Task: estimate the hybrid DFT (HSE06) result for the P21/c monoclinic phase of HfO$_{2}$ with Al dopants on 12.5% of cation sites and Nb co-dopants on 12.5% (zero pressure, one Hf$_{24}$Al$_{4}$Nb$_{4}$O$_{64}$ SQS).
Answer: mean static permittivity (at fixed strain) 18.8, lowest principal static permittivity (at fixed strain) 15.7, middle principal static permittivity (at fixed strain) 19.4 and highest principal static permittivity (at fixed strain) 21.4

Q: What does PBE0-D3(BJ)/SMD//B3LYP-D4 with 12 explicit outer waters give for the aqueous half-reaction [Co(NH3)6]³⁺ + e⁻ ⇌ [Co(NH3)6]²⁺ (remark: the method's mean absolute error on like measurements is 0.19 V; a structure keeps a stray imaginary mode)?
A: The standard reduction potential vs SHE is 0.34 V.

Task: estimate the TASK on r2SCAN geometries result for the deformation-type intrinsic stacking fault (I2) on (0001) in AlN (space group P6$_{3}$mc) (periodic images 50 Å apart) (remark: not checked against measurements).
Answer: computed band gap narrowing 0.710 eV, valence band edge relative to the perfect crystal's 0.071 eV and conduction band edge relative to the perfect crystal's -0.640 eV

Task: estimate the RPBE//r2SCAN+rVV10 result for the etch step (*O)2Si(CH3)2 + HF(g) + HF(g) → (*O)2SiF(CH3) + CH4(g) + HF(g) (HF replacing CH3, with a second HF as the proton's relay) on a-SiO$_{2}$ with Si-CH$_{3}$ species at an areal density of 4.1 nm⁻² (fourfold-coordinated Si, initially 1.64/1.65 Å from its O neighbors and 1.84/1.85 Å from its C neighbors, 1.85 Å bond dissociates, 1.45 nm² simulation cell) (remark: not checked against measurements; one patch of a glass that a learned potential made; one site of one small amorphous model).
Answer: co-adsorption energy of both molecules before reaction (negative if bound) -0.42 eV and reaction energy (from the separated reactants to the separated products, at the best site found) -2.57 eV

Q: What does transition-state theory on r2SCAN+rVV10 give for the reaction [C6H17NSi2]H* + Ru(EtCp)2 → [C6H17NSi2]Ru(EtCp)* + EtCpH (Ru(EtCp)2 = bis(ethylcyclopentadienyl)ruthenium) at a full inhibitor layer of hexamethyldisilazane (bound by SiMe3(NHSiMe3) → Si2C6H18N* + ½ H2; 1.9 per nm²), less one molecule per cell, on clean ruthenium (0001) surface (in-plane cell area 1.57 nm², pressure of the gas 10 Pa) (remark: not checked against measurements; other bonds change too; the product can fall back, so it assumes a further step that takes 1 s; with estimated vibrations)?
A: The log10 of the net rate per site in s⁻¹, ignoring competing reactions (150 °C) is -21.9, the log10 of the net rate per site in s⁻¹, ignoring competing reactions (250 °C) is -17.8 and the log10 of the net rate per site in s⁻¹, ignoring competing reactions (350 °C) is -14.7.

Q: What does HSE06 on r2SCAN geometries give for an In atom (bonded to 5 O; to 4 O without the defect; 3.38 Å from the defect) at interstitial H (charge +1; as a hydroxyl; nearest metals Ga at 2.3 Å, Ga at 2.6 Å, In at 2.7 Å, Ga at 2.9 Å and Ga at 3.1 Å) in amorphous InGaZnO4 of low density (4.75 g/cm³) (remark: such values missed their lab check, which had only other elements; a learned potential made the glass; includes a lasting rearrangement of the glass)?
A: The quadrupole coupling C_Q of ¹¹⁵In is -167 MHz.

Task: estimate the DFT (r2SCAN) result for C on Si's site next to a vacancy of N in β-Si3N4 (space group P63/m) (in its lowest form at each charge) (remark: not checked against measurements).
Answer: relaxation volume (charge +1, Fermi level at the valence band top) -10.1 Å³, relaxation volume (charge +1, Fermi level at the conduction band bottom) -7.7 Å³, slope of the formation energy with tensile biaxial strain in the (001) plane (charge +1, Fermi level at the valence band top) 147 meV/%, slope of the formation energy with tensile strain under uniaxial stress along [100] (charge +1, Fermi level at the valence band top, minimum over orientations) -46 meV/% and slope of the formation energy with tensile strain under uniaxial stress along [100] (charge +1, Fermi level at the valence band top, maximum over orientations) 181 meV/%

Q: What does r2SCAN on HSE06 geometries give for F on the O site in rutile TiO$_{2}$ (charge 0, spin 1/2, about Cs symmetry, nucleus: O with 3 Ti at 1.88 to 2.02 Å, 2.02 Å from the atom with the most spin) (remark: the sign means little, as η is near 1)?
A: The quadrupole coupling eQVzz/h of ¹⁷O is 1.18 MHz.

Q: What does PBE0-D3(BJ)/SMD//B3LYP-D4 give for the Ge-Si bond-breaking step in wet etching of SiGe (modeled by the Ge(SiH$_{3}$)(OH)$_{2}$-SiH$_{3}$ cluster) by liquid water (+3 explicit H2O, pure H2O, associative) (remark: this method missed its lab check; the change with temperature is unreliable; ωB97M-V's barriers for Ge and SiGe are far above those from measured etch rates)?
A: The log10 of the Eyring rate per bond in s⁻¹ (80 °C, in pure water) is -11.0 and the log10 of the Eyring rate per bond in s⁻¹ (160 °C, in pure water) is -8.2.

Q: What does r2SCAN-D4//PBE0-D3(BJ) give for gaseous NiCl2(NCMe) (NCMe: acetonitrile)?
A: The energy of the broken-symmetry singlet relative to the triplet is 45.4 kJ/mol.

Task: estimate the hybrid DFT (HSE06) result for a single Hf atom adsorbed on a suspended 2H-WSe$_{2}$ monolayer (remark: the same atoms are lower as another defect; not checked against measurements).
Answer: binding energy of the free neutral atom to the sheet (positive if bound) 1.15 eV

Task: estimate the DFT (PBEsol) result for non-polar orthorhombic (Pbcn) Hf0.5Zr0.5O2 with Sn on 12.5% of the cation sites (stress-free, one quasi-random Hf14Zr14Sn4O64 cell) (remark: not checked against measurements).
Answer: computed band gap (counting any defect levels) 4.0 eV

Task: estimate the ωB97M-V//ωB97X-D3(BJ) result for the gas-phase dissociative electron attachment e⁻ + AsCl2(NHMe) → AsCl(NHMe)⁻ + Cl (remark: not checked against measurements).
Answer: thermochemical threshold energy at 0 K 1.93 eV

Q: What does harmonic transition-state theory on r2SCAN+rVV10//rev-vdW-DF2 give for the reaction Cu(acac)* → Cu(CH3C(O)CHC(CH2)O)* + H* on Cu(111) (acac: acetylacetonate) (remark: the same calculation in rev-vdW-DF2 missed its lab check on barriers)?
A: The log10 of the forward rate constant in s⁻¹ (200 °C) is 2.1, the log10 of the forward rate constant in s⁻¹ (300 °C) is 3.8, the log10 of the forward rate constant in s⁻¹ (400 °C) is 5.1 and the log10 of the backward rate constant in s⁻¹ (300 °C, per site at unit coverages) is 6.5.

Q: What does r2SCAN+rVV10 give for Cu_3 on TiN(111) with the next N plane completely substituted by F (most favorable adsorption geometry found, cluster unreacted with the surface) (remark: this method missed its lab check; an idealized termination)?
A: The binding energy per atom against isolated adatoms (positive if bound) is 1.46 eV, the energy to detach one atom as an isolated adatom is 2.03 eV, the energy per atom relative to the bulk metal is 2.46 eV and the binding energy per atom against free atoms (positive if bound) is 1.68 eV.

Q: What does r2SCAN + spin-orbit coupling give for LaPd2Ge2 (space group I4/mmm) (r2SCAN structure)?
A: The mean Fermi velocity is 6.63 ×10⁵ m/s.